Computed values

## θ-Al2O3, complex formed by H in an interstitial position and a Mg substitutional on Al, charge +1, spin 1/2, on the Al site with 6 O at a mean 1.93 Å, about C1 symmetry, nucleus: O with 2 Al at 1.83 to 1.98 Å and 1 Mg at 2.11 Å, with the most spin
DD-PBE0 on HSE06 geometries results
remark: HSE06, which gave the structure, may spread the hole too far
isotropic ¹⁷O hyperfine coupling a: -58.7 MHz
axial ¹⁷O hyperfine coupling b (A∥ = a + 2b): -130 MHz
quadrupole coupling eQVzz/h of ¹⁷O: -14.9 MHz
net spin on the atom (in its Voronoi cell): 0.864 electrons

## monoclinic HfO2 (space group P2_1/c, monoclinic), complex formed by a Si substitutional on Hf and an In substitutional on Hf, charge 0, spin 1/2, about C1 symmetry, nucleus: O with 1 O at 2.10 Å and 3 Hf at 2.10 to 2.16 Å, 2.1 Å from the atom with the most spin
r²SCAN on HSE06 geometries results
remark: a lower, rearranged state exists; in a test radical the isotropic part was over 25% off the all-electron value
isotropic ¹⁷O hyperfine coupling a: -97.1 MHz
axial ¹⁷O hyperfine coupling b (A∥ = a + 2b): -74.1 MHz

## ZrHfO4 (space group Pc, monoclinic), complex formed by an Y substitutional on Hf and a W substitutional on Hf, polar orthorhombic phase, Hf and Zr in alternate (001) planes, charge 0, spin 1/2, about C1 symmetry, nucleus: O with 1 W at 2.00 Å, 2 Zr at 2.15 to 2.27 Å and 1 Hf at 2.36 Å, 2.0 Å from the atom with the most spin
PBEsol on HSE06 geometries results
isotropic ¹⁷O hyperfine coupling a: 1.98 MHz
axial ¹⁷O hyperfine coupling b (A∥ = a + 2b): -3.86 MHz
quadrupole coupling eQVzz/h of ¹⁷O: -2.44 MHz
net spin on the atom (in its Voronoi cell): 0.030 electrons

## monoclinic ZrO2 (space group P21/c), Os on Zr's site, charge +2, spin 1, about C1 symmetry, nucleus: O with 1 Os at 1.98 Å and 2 Zr at 2.13 Å, 1.98 Å from the atom with the most spin
DD-PBE0 on HSE06 geometries results
isotropic ¹⁷O hyperfine coupling a: -4.22 MHz
axial ¹⁷O hyperfine coupling b (A∥ = a + 2b): -3.82 MHz
quadrupole coupling eQVzz/h of ¹⁷O: -5.62 MHz
net spin on the atom (in its Voronoi cell): 0.054 electrons